Relaxed structures from a DFT study of the aqueous oxidation of the Si-H bond of Si-H at a corner of a ten-atom cage cut from silicon and capped with H, as on a (111) face (a cluster model of silicon) by H2O2 with HF; 3 further explicit waters, its parts already together, one-step oxidation

They can include metastable forms and fragments. Learned potentials proposed many of the starting structures.

The reactants' complex (1 F, 25 H, 5 O and 10 Si atoms, singlet), relaxed in B3LYP-D4 in a continuum of water:
41
pbc="F F F"
Si -0.848 -0.188 -2.448
Si -2.593 0.808 -1.235
Si -2.4 0.546 1.089
Si -0.301 1.306 1.81
Si 1.491 0.32 0.662
Si 1.217 0.591 -1.65
Si 1.293 2.9 -2.079
Si -0.452 3.984 -0.94
H -0.399 5.45 -1.218
Si -2.508 3.116 -1.67
Si -0.227 3.613 1.369
O -1.741 -3.167 -0.015
O -0.634 -2.292 0.256
F 2.401 -3.634 2.86
O 1.526 -3.25 -1.135
O 3.43 -3.445 0.699
O -0.179 -2.743 2.823
H -0.938 -1.668 -2.454
H -0.979 0.269 -3.862
H -3.906 0.269 -1.696
H -2.676 -0.852 1.514
H -3.439 1.407 1.727
H -0.153 1.075 3.277
H 1.66 -1.104 1.039
H 2.737 1.035 1.063
H 2.335 -0.078 -2.378
H 1.165 3.155 -3.542
H 2.601 3.458 -1.634
H -3.624 3.809 -0.968
H -2.666 3.365 -3.131
H 1.066 4.181 1.843
H -1.324 4.309 2.098
H -2.51 -2.576 0.082
H 0.757 -3.033 2.895
H 2.846 -3.537 1.931
H 1.28 -4.108 -1.514
H 0.717 -2.928 -0.668
H 2.722 -3.372 -0.009
H 3.944 -2.623 0.641
H -0.462 -2.447 1.234
H -0.23 -1.921 3.334

The products' complex (1 F, 25 H, 5 O and 10 Si atoms, singlet), relaxed in B3LYP-D4 in a continuum of water:
41
pbc="F F F"
Si 3.393 1.134 -1.577
Si 2.825 -1.138 -1.425
Si 3.853 -2.066 0.469
Si 3.117 -0.947 2.397
Si 3.673 1.327 2.236
Si 2.65 2.262 0.342
Si 0.317 2.043 0.508
Si -0.268 -0.228 0.699
H -2.493 0.372 0.634
Si 0.494 -1.347 -1.227
Si 0.786 -1.159 2.581
O -1.926 -0.411 0.878
O -3.213 -2.454 -0.426
F -5.787 0.589 -0.511
O -4.557 -0.765 -2.031
O -2.66 1.117 -2.531
O -3.384 1.695 0.104
H 4.87 1.277 -1.707
H 2.765 1.732 -2.788
H 3.286 -1.856 -2.649
H 3.519 -3.514 0.568
H 5.333 -1.944 0.35
H 3.766 -1.54 3.602
H 5.151 1.48 2.134
H 3.222 2.045 3.461
H 3.002 3.708 0.242
H -0.322 2.63 -0.702
H -0.181 2.794 1.695
H -0.16 -0.765 -2.435
H 0.123 -2.789 -1.167
H 0.42 -2.599 2.698
H 0.313 -0.47 3.815
H -3.777 -2.947 0.189
H -3.37 2.501 0.643
H -5.268 -0.038 -1.198
H -2.751 -1.778 0.127
H -3.833 -0.15 -2.329
H -1.764 0.752 -2.588
H -2.74 1.463 -1.615
H -4.094 -1.451 -1.473
H -4.328 1.436 0.009
